Simulation summary

Task: estimate the HSE06 result for H_i in a-In-Si-O (In:Si = 5:1) (site mean) (remark: a learned potential made the glass; not checked against measurements; in r2SCAN it would probably ionise first at some sites).
Answer: lowest saddle-point energy relative to the initial site for one H hop between metals, q = -1 0.77 eV

Task: estimate the r²SCAN result for a Ga atom (bonded to 4 O; 3.97 Å from the defect) (the higher in shift of 2 such) at an O vacancy (charge 0; the missing O was bonded to 3 Ga and 1 Zn; nearest metals Ga at 1.6 Å, Ga at 1.8 Å, Ga at 2.1 Å, Zn at 2.7 Å and Ga at 3.5 Å) in a-Ga-Zn-O (cation ratio Ga:Zn = 5:1) (remark: not checked against measurements; a learned potential made the glass; with the core hole its sign may differ).
Answer: initial-state Ga 1s core-level binding energy shift relative to the Ga average in the defect-free film 0.04 eV and Ga 1s binding energy shift in the initial-state approximation, relative to the same atom without the defect -0.04 eV

Task: estimate the DD-RSH-CAM result for Se on O's site in alpha-Ga2O3 (R-3c).
Answer: r_min(Se–Ga), charge state q = 0 2.23 Å and Se off-site displacement, q = 0 0.12 Å

Task: estimate the RPBE//r2SCAN+rVV10 result for the ligand transfer F* + B(CH3)3 → CH3* + BF(CH3)2, which hands CH3 to a top Zr atom (originally bonded to 5 F and 3 O) on m-ZrO2(-111) fluorinated to 18.0 F per nm² (1.33 nm² surface cell) (remark: r2SCAN+rVV10 missed its lab check on barriers; the starting site has a lower form; the surface is metastable, as it has a lower form).
Answer: activation barrier relative to the adsorbed state 1.70 eV, saddle-point energy relative to the separated reactants 1.98 eV, Ea,rev (from the adsorbed products) 0.38 eV and effective activation energy Ea,eff (largest uphill climb from any state to a later one, desorption included) 1.98 eV

Task: estimate the optB86b-vdW on r2SCAN geometries result for an In interstitial (In(i)) in trinickel silicide (Pm-3m, #221) (remark: not checked against measurements; a lower, disordered structure isn't counted; it pushes an atom of Ni off its site).
Answer: solution energy of In relative to bulk In 4.72 eV

Q: What does r2SCAN ΔSCF on r2SCAN+rVV10 geometries give for a surface O atom (bonded to H and Zn, and to Sn of the adsorbate; donating an H bond to O; 0.6 Å above the adsorbate-free surface's top heavy atom) beside the adsorbed product of the step O-H* + SnBr4 → O-SnBr3* + HBr on hydroxylated wurtzite ZnO(0001), with 5.6 bridging OH per nm² (coverage 0.92 per nm²) (remark: its lab check passed, but had no case like this; the slab has an unscreened polarization field; the slab's own field lowers the top's lines by roughly 0.2 eV against the substrate's; the product may have lower forms)?
A: The binding energy Eb of the oxygen 1s level with respect to the vacuum level of the surface without adsorbates (calibrated to one measured line) is 534.60 eV, the O 1s chemical shift referenced to the substrate's own O 1s line is 1.33 eV and the initial-state part of BE(O 1s) − BE(substrate O 1s) is 0.73 eV.

Task: estimate the r²SCAN result for a pair of substitutional Zr and S atoms on the Cu sublattice of copper (Fm-3m, #225) (108 sites, pair separation 2.56 Å, site-to-site distance 2.53 Å, zero shared host neighbours).
Answer: closest S-Cu contact 2.32 Å and displacement of S from the ideal lattice site 0.28 Å

Task: estimate the harmonic transition-state theory on r2SCAN+rVV10//rev-vdW-DF2 result for the reaction CoCp(CO)2* → Co(cyclo[CCHCHCHCH])(CO)2* + H* on Co/Si-terminated CoSi2(110) (remark: the same calculation in rev-vdW-DF2 missed its lab check on barriers; it probably has a faster way to split).
Answer: 200 °C forward rate constant, log10(k/s⁻¹) 4.2, 300 °C forward rate constant, log10(k/s⁻¹) 5.8, 400 °C forward rate constant, log10(k/s⁻¹) 7.0, log10 of the site-normalized backward rate constant in s⁻¹ at unit coverages, 300 °C 0.5 and log10 of the probability of reaction per surface impingement from the gas at 300 °C 0.0

Task: estimate the optB88-vdW on rev-vdW-DF2 geometries result for an ordered monolayer of the amine C8H19N (R-NH2 → RNH2*, R = octyl) on bare tetragonal SrTiO3(001), SrO-ended (molecular coverage 3.3 nm⁻², 1 per periodic cell) (remark: this kind of calculation missed its lab check; such changes were mostly too negative).
Answer: work function change upon coating (vacuum level shift, no band bending) 0.21 eV

Q: What does r2SCAN+rVV10 give for a C atom (in C12H29N3Ta; bonded to 3 H and C; one of 7 alike) of the adsorbed product of the step O-H* + Ta(NtBu)(NEt2)3 → O-Ta(NtBu)(NEt2)2* + HNEt2 on amorphous InGaZnO4 with 6.9 OH per nm² (coverage 0.86 per nm²) (remark: one small patch, and a learned potential made the glass; the surface is metastable, as it has a lower form; the product may have lower forms)?
A: The interatomic distance between bonded C and H atoms is 1.09 Å, the d_C-C is 1.52 Å and the vertical offset Δz from the highest non-H atom of the pre-adsorption surface is 1.6 Å.

Task: estimate the HSE06 result for the complex formed by a Ca-for-Ga substitution and a Fe-for-Ga substitution (Ca(Ga)–Fe(Ga)) in wurtzite gallium(III) nitride (P6_3mc, #186) (charge 0, spin 2, about Cs symmetry, nucleus: Ga with 4 N at 1.94 to 1.96 Å, 3.21 Å from the atom with the most spin, mean of 2 alike).
Answer: ⁶⁹Ga quadrupolar coupling constant CQ 7.72 MHz, EFG asymmetry parameter η 0.46, Voronoi atomic spin population ρ 0.012 electrons, s-projected spin magnetization within the atom's PAW sphere 0.002 electrons, site-projected net spin of p character (PAW sphere) 0.007 electrons and atomic d spin population ρd (PAW sphere) 0.004 electrons

Task: estimate the r²SCAN result for GaAlAs2 (P-4m2) doped with zinc to 6.8×10²⁰ cm⁻³ (6.25% of the aluminum sites) (ordered alloy, periodic dopants in charge state q = 0, undoped lattice parameters from r2SCAN, w/o SOC) (remark: the same calculation in HSE06 missed its lab check).
Answer: calculated bandgap shift upon doping, measured between the host-like band edges -0.054 eV